DFT results

Formula & Space group & Case & Functional & Remark & Surface energy γ [J/m²] \\
\hline
Ga4 Ge1 Sb2 Te1 & #121 & (110) facet & r2SCAN+rVV10 & - & 0.70 \\
Cs2CaSnI6 & P21/c & (110) surface & r2SCAN+rVV10 & - & 0.28 \\
L12 GdAl$_3$ & - & (210) facet & r²SCAN & - & 1.17 \\
Tl$_3$VO$_4$ (thallium(I) orthovanadate) & #44 & (110) facet & r²SCAN & - & 0.26 \\
B1 Ga4 N5 & #115 & (201) facet & r²SCAN & may be polar & 1.95 \\
La2 Pt1 & #62 & (001) facet & r²SCAN & - & 0.67 \\
Cs1 O8 Pd2 Rh2 & #84 & (130) facet & r²SCAN & - & 1.06 \\
Ag1 Al4 Ga7 Ti4 & #47 & (114) facet & r²SCAN & - & 1.35 \\
H6 Rh1 Sr2 & #225 & (331) facet & r²SCAN & - & 0.68 \\
Bi2 Hf3 Ru8 Sc3 & #221 & (110) facet & GGA-PBEsol & - & 2.02 \\
Ba3 O4 Ra1 & #221 & (210) facet & r²SCAN & - & 0.56 \\
orthorhombic rhenium(IV) oxide & - & (110) facet & r²SCAN & - & 1.72 \\